compound & case & functional & remark & result \\
\hline
organosilicate glass (SiCOH) with 25% of its bridges as Si-CH2-Si (Si32C16O48H32 model) & one N2 molecule & transition-state theory on rev-vdW-DF2 on r2SCAN+rVV10 geometries & not checked against measurements; the glass is a bond-switching model; uncertain by an order of magnitude or more; a real film may be far more permeable; in some cells the top is approximate, as no saddle converged & log10 P (P in mol m⁻¹ s⁻¹ Pa⁻¹, dilute gas, 25 °C, median of 5 cells) -27.1; log10 P (P in mol m⁻¹ s⁻¹ Pa⁻¹, dilute gas, 200 °C, median of 5 cells) -22.4; log10 P (P in mol m⁻¹ s⁻¹ Pa⁻¹, dilute gas, 400 °C, median of 5 cells) -20.0 \\
hydrogen-free silicon oxycarbide glass with 9 atomic percent carbon (simulated as Si42C10O64) & one HCl molecule, at the bottleneck of one simulation cell, within a ring of 12 Si, 1 C and 11 O, centered 2.72 Å from the nearest atom of the unperturbed glass, shortest contact H···O 1.94 Å & transition-state theory on r2SCAN+rVV10 & not checked against measurements; the glass is a bond-switching model; for the intact gas, which may also react with the glass; the top is approximate, as no saddle converged; uncertain by an order of magnitude or more; a real film may be far more permeable & common logarithm of that cell's permeation coefficient in mol/(m s Pa) for a dilute gas at 200 °C -13.8; common logarithm of that cell's permeation coefficient in mol/(m s Pa) for a dilute gas at 400 °C -14.1; common logarithm of that cell's permeation coefficient in mol/(m s Pa) for a dilute gas at 900 °C -14.3 \\
hydrogenated a-SiCN containing 21 atom % H (Si46N32C26H28 supercell) & one Xe atom, in the ring of 6 Si, 3 C and 3 N atoms forming one cell's bottleneck, centered 1 Å from the closest atom of the undeformed glass, with a closest contact of 2.07 Å between Xe and H & transition-state theory on r2SCAN+rVV10 & not checked against measurements; the glass is a bond-switching model; uncertain by an order of magnitude or more; a real film may be far more permeable & common logarithm of that cell's permeation coefficient in mol/(m s Pa) for a dilute gas at 25 °C -141.7; common logarithm of that cell's permeation coefficient in mol/(m s Pa) for a dilute gas at 200 °C -94.8; common logarithm of that cell's permeation coefficient in mol/(m s Pa) for a dilute gas at 400 °C -71.0 \\
hydrogenated amorphous silicon carbide (SiC:H) with 42% H (modelled as Si40C44H60) & one CO molecule, at one cell's bottleneck, centred 1.23 Å from the nearest atom of the undisturbed glass, closest contact C to H 1.87 Å & transition-state theory on r2SCAN+rVV10 & not checked against measurements; the glass is a bond-switching model; for the intact gas, which may also react with the glass; uncertain by an order of magnitude or more; a real film may be far more permeable & common logarithm of that cell's permeation coefficient in mol/(m s Pa) for a dilute gas at 25 °C -31.0; common logarithm of that cell's permeation coefficient in mol/(m s Pa) for a dilute gas at 200 °C -25.3; common logarithm of that cell's permeation coefficient in mol/(m s Pa) for a dilute gas at 400 °C -22.4 \\
glassy phosphosilicate network of composition Si32P4O74 with 0.125 P atoms per Si & one Xe atom & transition-state theory on r2SCAN on r2SCAN+rVV10 geometries & not checked against measurements; the glass is a bond-switching model; uncertain by an order of magnitude or more; a real film may be far more permeable; in some cells the gas only turns or shifts at the saddle, or counted from a lower form of the glass & log10 P (P in mol m⁻¹ s⁻¹ Pa⁻¹, dilute gas, 25 °C, median of 5 cells) -61.0; log10 P (P in mol m⁻¹ s⁻¹ Pa⁻¹, dilute gas, 200 °C, median of 5 cells) -43.8; log10 P (P in mol m⁻¹ s⁻¹ Pa⁻¹, dilute gas, 400 °C, median of 5 cells) -35.1; log10 P (P in mol m⁻¹ s⁻¹ Pa⁻¹, dilute gas, 900 °C, median of 5 cells) -26.3 \\
borophosphosilicate glass (BPSG) with 3 B and 2 P atoms per 14 Si atoms (Si28B6P4O75 cell) & one H2 molecule & transition-state theory on rev-vdW-DF2 on r2SCAN+rVV10 geometries & not checked against measurements; the glass is a bond-switching model; uncertain by an order of magnitude or more; a real film may be far more permeable; in some cells one of the path's saddles is unconfirmed, so the barrier may be too low & log10 P (P in mol m⁻¹ s⁻¹ Pa⁻¹, dilute gas, 25 °C, median of 5 cells) -19.4; log10 P (P in mol m⁻¹ s⁻¹ Pa⁻¹, dilute gas, 200 °C, median of 5 cells) -16.9; log10 P (P in mol m⁻¹ s⁻¹ Pa⁻¹, dilute gas, 400 °C, median of 5 cells) -15.6; log10 P (P in mol m⁻¹ s⁻¹ Pa⁻¹, dilute gas, 900 °C, median of 5 cells) -14.2 \\
amorphous SiOCN with 11% H (modelled as Si40O40N18C10H14) & one Xe atom & transition-state theory on PBE0-D3(BJ) on r2SCAN+rVV10 geometries & not checked against measurements; the glass is a bond-switching model; uncertain by an order of magnitude or more; a real film may be far more permeable & log10 P (P in mol m⁻¹ s⁻¹ Pa⁻¹, dilute gas, 200 °C, median of 5 cells) -37.5; log10 P (P in mol m⁻¹ s⁻¹ Pa⁻¹, dilute gas, 400 °C, median of 5 cells) -30.7 \\
densified a-SiO2 & one CH4 molecule & transition-state theory on r2SCAN on r2SCAN+rVV10 geometries & not checked against measurements; the glass is a bond-switching model; uncertain by an order of magnitude or more; a real film may be far more permeable & log10 P (P in mol m⁻¹ s⁻¹ Pa⁻¹, dilute gas, 25 °C, median of 5 cells) -68.2; log10 P (P in mol m⁻¹ s⁻¹ Pa⁻¹, dilute gas, 200 °C, median of 5 cells) -48.8; log10 P (P in mol m⁻¹ s⁻¹ Pa⁻¹, dilute gas, 400 °C, median of 5 cells) -39.0; log10 P (P in mol m⁻¹ s⁻¹ Pa⁻¹, dilute gas, 900 °C, median of 5 cells) -28.9 \\